First-principles data

We ran RPBE on r2SCAN geometries on the O primary knock-on atom (PKA) in MgO (Fm-3m, #225) (single 81 eV recoil along [0.63 1 -0.58] in a 184-atom cell at 0 K, 6-fold Mg coordination, launched 40° from the vector to a bonded neighbour, initial line of flight passing 0.9 Å from the Mg atom 3.5 Å ahead) (remark: not checked against measurements) and found that its stored energy E_stored of the displacement damage after structural relaxation is 9.88 eV. When an O vacancy with added 2 F near the interface of SiO2 on relaxed Si0.25Ge0.75(001) (0.0 Å from interface 1 on the amorphous SiO2 side) is calculated with HISS (remark: one site in one model; shallow levels aren't counted), the q (E_VBM ≤ E_F ≤ E_CBM, Si0.25Ge0.75) is 0.00 e.